Simulation summary

Li4PCl (R-3m, rhombohedral), -3% biaxial strain in the (0001) plane by PET-OMat-S (machine-learned potential) => average volume per atom 17.4 Å³/atom